DFT results

gas-phase reaction Mg(NMe2)2 + NH3 → Mg(NH2)(NMe2) + HNMe2
functional: transition-state theory on PBE0-D3(BJ)
remark: not checked against measurements; the saddle lies below the separated products; the reactants first form a complex; the barrier from the reactants' complex may be much higher; at the collision or kT/h limit
log10 of the rate per molecule in s⁻¹ under 100 Pa of the co-reactant (400 °C): 6.9

gas-phase reaction AsBr3 + NH3 → AsBr2(NH2) + HBr
functional: transition-state theory on PBE0-D3(BJ)
remark: not checked against measurements; the saddle lies below the separated products; the barrier from the reactants' complex may be much higher
log10 of the rate per molecule in s⁻¹ under 100 Pa of the co-reactant (200 °C): -0.8
log10 of the rate per molecule in s⁻¹ under 100 Pa of the co-reactant (300 °C): -0.2
log10 of the rate per molecule in s⁻¹ under 100 Pa of the co-reactant (400 °C): 0.3

gas-phase reaction Sb(NMe2)3 + H2O → Sb(NMe2)2(OH) + HNMe2
functional: transition-state theory on ωB97M-V//PBE0-D3(BJ)
remark: not checked against measurements; the barrier from the reactants' complex may be much higher
log10 of the rate per molecule in s⁻¹ under 100 Pa of the co-reactant (200 °C): -0.4
log10 of the rate per molecule in s⁻¹ under 100 Pa of the co-reactant (300 °C): 0.1
log10 of the rate per molecule in s⁻¹ under 100 Pa of the co-reactant (400 °C): 0.5

gas-phase reaction SiH2Cl2 + H2O → SiH2Cl(OH) + HCl
functional: transition-state theory on ωB97M-V//PBE0-D3(BJ)
remark: not checked against measurements; the barrier from the reactants' complex may be much higher
log10 of the rate per molecule in s⁻¹ under 100 Pa of the co-reactant (200 °C): -3.8
log10 of the rate per molecule in s⁻¹ under 100 Pa of the co-reactant (300 °C): -2.7
log10 of the rate per molecule in s⁻¹ under 100 Pa of the co-reactant (400 °C): -1.9

the gas-phase reaction Mo(NEt2)6 + NH3 → Mo(NH2)(NEt2)5 + HNEt2
functional: transition-state theory on r2SCAN-D4//PBE0-D3(BJ)
remark: not checked against measurements; a species has a lower, rearranged form; the barrier from the reactants' complex may be much higher
log10 of the rate per molecule in s⁻¹ under 100 Pa of the co-reactant (200 °C): -30.1
log10 of the rate per molecule in s⁻¹ under 100 Pa of the co-reactant (300 °C): -24.5
log10 of the rate per molecule in s⁻¹ under 100 Pa of the co-reactant (400 °C): -20.6

the gas-phase reaction Zn(OiPr)2 + NH3 → Zn(NH2)(OiPr) + iPrOH
functional: transition-state theory on r2SCAN-D4//PBE0-D3(BJ)
remark: not checked against measurements; the saddle lies below the separated products; the reactants first form a complex; the barrier from the reactants' complex may be much higher
log10 of the rate per molecule in s⁻¹ under 100 Pa of the co-reactant (200 °C): 2.7
log10 of the rate per molecule in s⁻¹ under 100 Pa of the co-reactant (300 °C): 2.6
log10 of the rate per molecule in s⁻¹ under 100 Pa of the co-reactant (400 °C): 2.6

gas-phase reaction TaCl5 + H2 → TaHCl4 + HCl
functional: transition-state theory on ωB97M-V//PBE0-D3(BJ)
remark: not checked against measurements
log10 of the rate per molecule in s⁻¹ under 100 Pa of the co-reactant (200 °C): -8.7
log10 of the rate per molecule in s⁻¹ under 100 Pa of the co-reactant (300 °C): -6.4
log10 of the rate per molecule in s⁻¹ under 100 Pa of the co-reactant (400 °C): -4.8

the gas-phase reaction SiCl4 + HF → SiFCl3 + HCl
functional: transition-state theory on ωB97M(2)//PBE0-D3(BJ)
remark: not checked against measurements; the barrier from the reactants' complex may be much higher
log10 of the rate per molecule in s⁻¹ under 100 Pa of the co-reactant (200 °C): -10.7
log10 of the rate per molecule in s⁻¹ under 100 Pa of the co-reactant (300 °C): -8.2
log10 of the rate per molecule in s⁻¹ under 100 Pa of the co-reactant (400 °C): -6.5

gas-phase reaction PdCp(allyl) + NH3 → Pd(allyl)(NH2) + CpH
functional: transition-state theory on PBE0-D3(BJ)
remark: not checked against measurements; the saddle lies below the separated products; the barrier from the reactants' complex may be much higher
log10 of the rate per molecule in s⁻¹ under 100 Pa of the co-reactant (200 °C): -6.2
log10 of the rate per molecule in s⁻¹ under 100 Pa of the co-reactant (300 °C): -4.7
log10 of the rate per molecule in s⁻¹ under 100 Pa of the co-reactant (400 °C): -3.6

gas-phase reaction Ga(iPr)3 + HF → Ga(iPr)2F + C3H8
functional: transition-state theory on ωB97M-V//PBE0-D3(BJ)
remark: not checked against measurements; the barrier from the reactants' complex may be much higher
log10 of the rate per molecule in s⁻¹ under 100 Pa of the co-reactant (200 °C): 1.7
log10 of the rate per molecule in s⁻¹ under 100 Pa of the co-reactant (300 °C): 1.9
log10 of the rate per molecule in s⁻¹ under 100 Pa of the co-reactant (400 °C): 2.1

gas-phase reaction Al(iBu)3 + H2O → Al(iBu)2(OH) + isobutane
functional: transition-state theory on PBE0-D3(BJ)
remark: not checked against measurements; the reactants first form a complex; the barrier from the reactants' complex may be much higher
log10 of the rate per molecule in s⁻¹ under 100 Pa of the co-reactant (200 °C): 4.5
log10 of the rate per molecule in s⁻¹ under 100 Pa of the co-reactant (300 °C): 4.2
log10 of the rate per molecule in s⁻¹ under 100 Pa of the co-reactant (400 °C): 4.0

the gas-phase reaction Ir(allyl)(cod) + NH3 → Ir(NH2)(cod) + propene, cod: 1,5-cyclooctadiene
functional: transition-state theory on ωB97M-V//PBE0-D3(BJ)
remark: not checked against measurements; the saddle lies below the separated products; a species has a lower, rearranged form; the barrier from the reactants' complex may be much higher
log10 of the rate per molecule in s⁻¹ under 100 Pa of the co-reactant (200 °C): -5.3
log10 of the rate per molecule in s⁻¹ under 100 Pa of the co-reactant (300 °C): -4.0
log10 of the rate per molecule in s⁻¹ under 100 Pa of the co-reactant (400 °C): -3.1

gas-phase reaction PtMe2(cod) + H2O → PtMe(OH)(cod) + CH4, cod: 1,5-cyclooctadiene
functional: transition-state theory on PBE0-D3(BJ)
remark: not checked against measurements; the barrier from the reactants' complex may be much higher
log10 of the rate per molecule in s⁻¹ under 100 Pa of the co-reactant (200 °C): -11.7
log10 of the rate per molecule in s⁻¹ under 100 Pa of the co-reactant (300 °C): -9.2
log10 of the rate per molecule in s⁻¹ under 100 Pa of the co-reactant (400 °C): -7.5

gas-phase reaction Te(NMe2)2 + H2O → Te(NMe2)(OH) + HNMe2
functional: transition-state theory on PBE0-D3(BJ)
remark: not checked against measurements; the barrier from the reactants' complex may be much higher
log10 of the rate per molecule in s⁻¹ under 100 Pa of the co-reactant (200 °C): -0.7
log10 of the rate per molecule in s⁻¹ under 100 Pa of the co-reactant (300 °C): -0.1
log10 of the rate per molecule in s⁻¹ under 100 Pa of the co-reactant (400 °C): 0.3

gas-phase reaction InMe2(OiPr) + NH3 → InMe2(NH2) + iPrOH
functional: transition-state theory on PBE0-D3(BJ)
remark: not checked against measurements; the saddle lies below the separated products; the reactants first form a complex; the barrier from the reactants' complex may be much higher
log10 of the rate per molecule in s⁻¹ under 100 Pa of the co-reactant (200 °C): 5.6
log10 of the rate per molecule in s⁻¹ under 100 Pa of the co-reactant (300 °C): 5.0
log10 of the rate per molecule in s⁻¹ under 100 Pa of the co-reactant (400 °C): 4.6

gas-phase reaction Te(SiMe3)2 + NH3 → Te(SiMe3)(NH2) + SiHMe3
functional: transition-state theory on r2SCAN-D4//PBE0-D3(BJ)
remark: not checked against measurements; the barrier from the reactants' complex may be much higher
log10 of the rate per molecule in s⁻¹ under 100 Pa of the co-reactant (200 °C): -28.7
log10 of the rate per molecule in s⁻¹ under 100 Pa of the co-reactant (300 °C): -23.1
log10 of the rate per molecule in s⁻¹ under 100 Pa of the co-reactant (400 °C): -19.2

gas-phase reaction Sn(NMe2)4 + NH3 → Sn(NH2)(NMe2)3 + HNMe2
functional: transition-state theory on r2SCAN-D4//PBE0-D3(BJ)
remark: not checked against measurements; the barrier from the reactants' complex may be much higher
log10 of the rate per molecule in s⁻¹ under 100 Pa of the co-reactant (200 °C): 0.3
log10 of the rate per molecule in s⁻¹ under 100 Pa of the co-reactant (300 °C): 0.8
log10 of the rate per molecule in s⁻¹ under 100 Pa of the co-reactant (400 °C): 1.1

the gas-phase reaction Ru(thd)2(CO)2 + H2 → RuH(thd)(CO)2 + Hthd, thd: 2,2,6,6-tetramethyl-3,5-heptanedionato
functional: transition-state theory on PBE0-D3(BJ)
remark: not checked against measurements; oxidative addition wasn't searched
log10 of the rate per molecule in s⁻¹ under 100 Pa of the co-reactant (200 °C): -11.9
log10 of the rate per molecule in s⁻¹ under 100 Pa of the co-reactant (300 °C): -9.0
log10 of the rate per molecule in s⁻¹ under 100 Pa of the co-reactant (400 °C): -7.0

gas-phase reaction Ni(dmap)2 + H2O → Ni(OH)(dmap) + Hdmap, dmap: 1-dimethylamino-2-propoxo
functional: transition-state theory on r2SCAN-D4//PBE0-D3(BJ)
remark: not checked against measurements; the saddle lies below the separated products; a ground state's spin is unsure; the products need a change of spin; the barrier from the reactants' complex may be much higher
log10 of the rate per molecule in s⁻¹ under 100 Pa of the co-reactant (200 °C): -1.4
log10 of the rate per molecule in s⁻¹ under 100 Pa of the co-reactant (300 °C): -0.7
log10 of the rate per molecule in s⁻¹ under 100 Pa of the co-reactant (400 °C): -0.2

the gas-phase reaction Te(NMe2)2 + NH3 → Te(NH2)(NMe2) + HNMe2
functional: transition-state theory on r2SCAN-D4//PBE0-D3(BJ)
remark: not checked against measurements; the barrier from the reactants' complex may be much higher
log10 of the rate per molecule in s⁻¹ under 100 Pa of the co-reactant (200 °C): -4.1
log10 of the rate per molecule in s⁻¹ under 100 Pa of the co-reactant (300 °C): -2.9
log10 of the rate per molecule in s⁻¹ under 100 Pa of the co-reactant (400 °C): -2.1

gas-phase reaction NbEt5 + NH3 → NbEt4(NH2) + C2H6
functional: transition-state theory on ωB97M(2)//PBE0-D3(BJ)
remark: not checked against measurements; the barrier from the reactants' complex may be much higher
log10 of the rate per molecule in s⁻¹ under 100 Pa of the co-reactant (200 °C): -4.0
log10 of the rate per molecule in s⁻¹ under 100 Pa of the co-reactant (300 °C): -2.9
log10 of the rate per molecule in s⁻¹ under 100 Pa of the co-reactant (400 °C): -2.1

the gas-phase reaction ZnF2 + H2S → ZnF(SH) + HF
functional: transition-state theory on ωB97M-V//PBE0-D3(BJ)
remark: not checked against measurements; the reactants first form a complex; the barrier from the reactants' complex may be much higher
log10 of the rate per molecule in s⁻¹ under 100 Pa of the co-reactant (200 °C): 4.8
log10 of the rate per molecule in s⁻¹ under 100 Pa of the co-reactant (300 °C): 4.6
log10 of the rate per molecule in s⁻¹ under 100 Pa of the co-reactant (400 °C): 4.5

gas-phase reaction MoCpEt(CO)3 + SiH4 → MoCpH(CO)3 + SiH3Et
functional: transition-state theory on ωB97M(2)//PBE0-D3(BJ)
remark: not checked against measurements; oxidative addition wasn't searched
log10 of the rate per molecule in s⁻¹ under 100 Pa of the co-reactant (200 °C): -28.3
log10 of the rate per molecule in s⁻¹ under 100 Pa of the co-reactant (300 °C): -22.9
log10 of the rate per molecule in s⁻¹ under 100 Pa of the co-reactant (400 °C): -19.1

gas-phase reaction AlF3 + H2S → AlF2(SH) + HF
functional: transition-state theory on ωB97M-V//PBE0-D3(BJ)
remark: not checked against measurements; the saddle lies below the separated products; the barrier from the reactants' complex may be much higher
log10 of the rate per molecule in s⁻¹ under 100 Pa of the co-reactant (200 °C): 0.3
log10 of the rate per molecule in s⁻¹ under 100 Pa of the co-reactant (300 °C): 1.5
log10 of the rate per molecule in s⁻¹ under 100 Pa of the co-reactant (400 °C): 2.4

gas-phase reaction Ga(OtBu)3 + H2S → Ga(OtBu)2(SH) + tBuOH
functional: transition-state theory on ωB97M(2)//PBE0-D3(BJ)
remark: not checked against measurements; the reactants first form a complex; the barrier from the reactants' complex may be much higher
log10 of the rate per molecule in s⁻¹ under 100 Pa of the co-reactant (200 °C): 3.8
log10 of the rate per molecule in s⁻¹ under 100 Pa of the co-reactant (300 °C): 3.5
log10 of the rate per molecule in s⁻¹ under 100 Pa of the co-reactant (400 °C): 3.3

gas-phase reaction CoCp2 + H2 → CoCpH + CpH
functional: transition-state theory on CCSD(T)//PBE0-D3(BJ)
remark: not checked against measurements; the saddle lies below the separated products; a ground state's spin is unsure; a large T1 diagnostic; the products need a change of spin; oxidative addition wasn't searched
log10 of the rate per molecule in s⁻¹ under 100 Pa of the co-reactant (200 °C): -13.2
log10 of the rate per molecule in s⁻¹ under 100 Pa of the co-reactant (300 °C): -10.1
log10 of the rate per molecule in s⁻¹ under 100 Pa of the co-reactant (400 °C): -8.0

gas-phase reaction WOCl4 + NH3 → WOCl3(NH2) + HCl
functional: transition-state theory on r2SCAN-D4//PBE0-D3(BJ)
remark: not checked against measurements; the barrier from the reactants' complex may be much higher
log10 of the rate per molecule in s⁻¹ under 100 Pa of the co-reactant (200 °C): -3.2
log10 of the rate per molecule in s⁻¹ under 100 Pa of the co-reactant (300 °C): -2.1
log10 of the rate per molecule in s⁻¹ under 100 Pa of the co-reactant (400 °C): -1.4

gas-phase reaction SiMe4 + H2O → SiMe3(OH) + CH4
functional: transition-state theory on r2SCAN-D4//PBE0-D3(BJ)
remark: not checked against measurements; the barrier from the reactants' complex may be much higher
log10 of the rate per molecule in s⁻¹ under 100 Pa of the co-reactant (200 °C): -17.3
log10 of the rate per molecule in s⁻¹ under 100 Pa of the co-reactant (300 °C): -13.7
log10 of the rate per molecule in s⁻¹ under 100 Pa of the co-reactant (400 °C): -11.2

gas-phase reaction SiHMe(OEt)2 + H2O → SiHMe(OH)(OEt) + EtOH
functional: transition-state theory on r2SCAN-D4//PBE0-D3(BJ)
remark: not checked against measurements; the barrier from the reactants' complex may be much higher
log10 of the rate per molecule in s⁻¹ under 100 Pa of the co-reactant (200 °C): -7.6
log10 of the rate per molecule in s⁻¹ under 100 Pa of the co-reactant (300 °C): -6.0
log10 of the rate per molecule in s⁻¹ under 100 Pa of the co-reactant (400 °C): -4.9

gas-phase reaction TiBr4 + NH3 → TiBr3(NH2) + HBr
functional: transition-state theory on ωB97M-V//PBE0-D3(BJ)
remark: not checked against measurements; the barrier from the reactants' complex may be much higher
log10 of the rate per molecule in s⁻¹ under 100 Pa of the co-reactant (200 °C): -5.8
log10 of the rate per molecule in s⁻¹ under 100 Pa of the co-reactant (300 °C): -4.2
log10 of the rate per molecule in s⁻¹ under 100 Pa of the co-reactant (400 °C): -3.0

the gas-phase reaction Sn(NMe2)4 + H2S → Sn(NMe2)3(SH) + HNMe2
functional: transition-state theory on ωB97M-V//PBE0-D3(BJ)
remark: not checked against measurements; the reactants first form a complex; the barrier from the reactants' complex may be much higher
log10 of the rate per molecule in s⁻¹ under 100 Pa of the co-reactant (200 °C): 3.2
log10 of the rate per molecule in s⁻¹ under 100 Pa of the co-reactant (300 °C): 3.2
log10 of the rate per molecule in s⁻¹ under 100 Pa of the co-reactant (400 °C): 3.2

the gas-phase reaction AlI3 + HF → AlFI2 + HI
functional: transition-state theory on ωB97M-V//PBE0-D3(BJ)
remark: not checked against measurements; the reactants first form a complex; the barrier from the reactants' complex may be much higher
log10 of the rate per molecule in s⁻¹ under 100 Pa of the co-reactant (200 °C): 6.2
log10 of the rate per molecule in s⁻¹ under 100 Pa of the co-reactant (300 °C): 5.6
log10 of the rate per molecule in s⁻¹ under 100 Pa of the co-reactant (400 °C): 5.3